Calculated properties

NiPtNb₂ in #139 by DFT-HSE06 => lowest optical phonon frequency at Γ (imaginary shown as negative) 135.7 cm^-1
Mg₂Hg₂Se₃Te in #115, +0.8% biaxial strain in the (100) plane by DFT-HSE06 => lowest optical phonon frequency at Γ (imaginary shown as negative) 19.06 cm^-1
NaAuPbSe2 in P2/c by MACE-MPA-0 (machine-learned potential) => lowest optical phonon frequency at Γ (imaginary shown as negative) 34.69 cm^-1
ZnHf₄C₂S in #187 by MACE-MPA-0 (machine-learned potential) => lowest optical phonon frequency at Γ (imaginary shown as negative) 52.14 cm^-1
Pd₃Cs₂Se₄ in #69 by DFT-PBEsol => lowest optical phonon frequency at Γ (imaginary shown as negative) 46.77 cm^-1
SnPbMg₂Te₄ in #10 by PET-MAD-S 1.6 (machine-learned potential) => lowest optical phonon frequency at Γ (imaginary shown as negative) 34.51 cm^-1
MgTe in R-3m, -2% uniaxial strain along [11-20] by PET-OMat-S+D3(BJ) (machine-learned potential) => lowest optical phonon frequency at Γ (imaginary shown as negative) 61.80 cm^-1
YSrF₅ in #2 by DFT-PBEsol => lowest optical phonon frequency at Γ (imaginary shown as negative) -127.9 cm^-1, average high-frequency dielectric constant 2.235, directionally averaged long-wavelength refractive index 1.495